Calculated properties

Sn$_2$CdAs$_2$ in R-3m | r²SCAN+rVV10 | density ρ 6.85 g/cm^3 | E$_{coh}$ 2.98 eV atom⁻¹ | total density of states (TDOS) at E$_F$ 0.26 per eV per atom
Ti$_8$ON$_3$ in P2/m | r²SCAN | density ρ 4.99 g/cm^3 | energy relative to competing phases 8 meV atom⁻¹ | E$_{coh}$ 6.14 eV atom⁻¹ | total density of states (TDOS) at E$_F$ 0.38 per eV per atom
AgPS in Pnma | r²SCAN+D4 | density ρ 4.63 g/cm^3 | energy relative to competing phases 38 meV atom⁻¹
ordered ZnSn$_{0.5}$Ge$_{0.5}$Sb$_2$ in I-4 | r²SCAN | density ρ 5.60 g/cm^3 | energy relative to competing phases 14 meV atom⁻¹ | E$_{coh}$ 2.61 eV atom⁻¹
LuOs2Si2 in I4/mmm | r²SCAN | density ρ 12.48 g/cm^3 | energy relative to competing phases -93 meV atom⁻¹ | E$_{coh}$ 6.72 eV atom⁻¹ | total density of states (TDOS) at E$_F$ 0.53 per eV per atom
zinc chromate in Cmcm | r²SCAN | density ρ 4.21 g/cm^3 | energy relative to competing phases -44 meV atom⁻¹ | E$_{coh}$ 4.49 eV atom⁻¹
AlInMgS$_4$ in I-4 | r²SCAN+rVV10 | density ρ 2.95 g/cm^3 | energy relative to competing phases 34 meV atom⁻¹ | E$_{coh}$ 4.13 eV atom⁻¹
Pb4RhSb3O13 in R3m | r²SCAN | density ρ 8.60 g/cm^3 | energy relative to competing phases -22 meV atom⁻¹ | E$_{coh}$ 4.36 eV atom⁻¹
ordered HgSe$_{0.75}$S$_{0.25}$ in Pmn2$_1$ | r²SCAN+rVV10 | density ρ 7.91 g/cm^3 | energy relative to competing phases 34 meV atom⁻¹ | E$_{coh}$ 1.99 eV atom⁻¹ | total density of states (TDOS) at E$_F$ 0.01 per eV per atom
C6O2N4F6 in P21/c | r²SCAN+rVV10 | density ρ 2.19 g/cm^3 | energy relative to competing phases 340 meV atom⁻¹ | E$_{coh}$ 5.00 eV atom⁻¹
ZnCaSi in P6$_3$/mmc | r²SCAN | density ρ 3.47 g/cm^3 | energy relative to competing phases 23 meV atom⁻¹ | E$_{coh}$ 3.25 eV atom⁻¹ | total density of states (TDOS) at E$_F$ 0.26 per eV per atom
TlICl$_4$ in Fddd | r²SCAN | density ρ 3.95 g/cm^3 | E$_{coh}$ 2.03 eV atom⁻¹
Ga$_5$CoHf in P4/mmm | r²SCAN | density ρ 8.88 g/cm^3 | energy relative to competing phases -20 meV atom⁻¹ | E$_{coh}$ 3.96 eV atom⁻¹ | total density of states (TDOS) at E$_F$ 0.32 per eV per atom
AgNa$_2$Sb in Cmcm | r²SCAN | density ρ 4.37 g/cm^3 | energy relative to competing phases -35 meV atom⁻¹ | E$_{coh}$ 2.34 eV atom⁻¹
BaAl(BO3)F2 in P-62c | r²SCAN | density ρ 4.47 g/cm^3 | energy relative to competing phases -21 meV atom⁻¹ | E$_{coh}$ 6.21 eV atom⁻¹
ordered TlIn$_{0.5}$Ga$_{0.5}$Te$_2$ in I-42m | r²SCAN+rVV10 | density ρ 7.21 g/cm^3 | E$_{coh}$ 3.01 eV atom⁻¹
In$_3$PdSr$_2$ in Cm | r²SCAN | density ρ 6.25 g/cm^3 | energy relative to competing phases 23 meV atom⁻¹ | total density of states (TDOS) at E$_F$ 0.32 per eV per atom
Rh$_6$Tb$_2$Si in Fm-3m | r²SCAN | density ρ 10.83 g/cm^3 | energy relative to competing phases -8 meV atom⁻¹ | total density of states (TDOS) at E$_F$ 0.80 per eV per atom
LaFe9Si4 in I4/mcm | r²SCAN | density ρ 6.61 g/cm^3 | energy relative to competing phases 33 meV atom⁻¹ | E$_{coh}$ 4.90 eV atom⁻¹ | total density of states (TDOS) at E$_F$ 0.67 per eV per atom
Nb$_2$CAs MAX phase | r²SCAN+rVV10 | density ρ 7.93 g/cm^3 | energy relative to competing phases -7 meV atom⁻¹ | E$_{coh}$ 6.86 eV atom⁻¹ | total density of states (TDOS) at E$_F$ 0.33 per eV per atom [lab value: density = 8.05 g/cm³]
AgO in P21/c | r²SCAN | density ρ 7.60 g/cm^3 | energy relative to competing phases -38 meV atom⁻¹ | E$_{coh}$ 3.00 eV atom⁻¹ [lab value: density = 7.44 g/cm³ (293 K)]
monoclinic strontium metaniobate | r²SCAN | density ρ 5.14 g/cm^3 | energy relative to competing phases -32 meV atom⁻¹ | E$_{coh}$ 6.65 eV atom⁻¹ [lab value: density = 5.11 g/cm³ (monoclinic, 298 K)]
ScBi$_3$O$_6$ in R-3 | r²SCAN+rVV10 | density ρ 8.08 g/cm^3 | energy relative to competing phases 63 meV atom⁻¹ | E$_{coh}$ 4.79 eV atom⁻¹
CsNiFeF6 in Imma | r²SCAN+U | density ρ 4.30 g/cm^3 | energy relative to competing phases -17 meV atom⁻¹
SiPN$_3$ in P2$_1$ | r²SCAN | density ρ 3.00 g/cm^3 | energy relative to competing phases 10 meV atom⁻¹ | E$_{coh}$ 5.30 eV atom⁻¹
praseodymium oxyselenide in P-3m1 | r²SCAN | density ρ 6.47 g/cm^3 | energy relative to competing phases -120 meV atom⁻¹ [lab value: density = 6.65 g/cm³ (hexagonal)]
Zr$_7$Ba$_2$O$_{16}$ in R-3 | r²SCAN | density ρ 5.89 g/cm^3 | energy relative to competing phases 34 meV atom⁻¹ | E$_{coh}$ 7.22 eV atom⁻¹
BaLaCu10 in Pmmm | r²SCAN | density ρ 7.84 g/cm^3 | energy relative to competing phases 40 meV atom⁻¹ | E$_{coh}$ 3.79 eV atom⁻¹ | total density of states (TDOS) at E$_F$ 0.48 per eV per atom
IrB$_3$ in P6$_3$/mmc | r²SCAN | density ρ 10.93 g/cm^3 | energy relative to competing phases 110 meV atom⁻¹ | E$_{coh}$ 6.45 eV atom⁻¹ | total density of states (TDOS) at E$_F$ 0.41 per eV per atom
AgZnInSe3 in Cm | r²SCAN+rVV10 | density ρ 5.64 g/cm^3 | energy relative to competing phases 18 meV atom⁻¹ | E$_{coh}$ 3.19 eV atom⁻¹
PbAu$_3$ in I4/mmm | r²SCAN | density ρ 16.27 g/cm^3 | energy relative to competing phases 96 meV atom⁻¹ | E$_{coh}$ 3.20 eV atom⁻¹ | total density of states (TDOS) at E$_F$ 0.26 per eV per atom
GaV$_5$C$_2$ in Amm2 | r²SCAN | density ρ 6.13 g/cm^3 | energy relative to competing phases 85 meV atom⁻¹ | E$_{coh}$ 5.60 eV atom⁻¹ | total density of states (TDOS) at E$_F$ 0.61 per eV per atom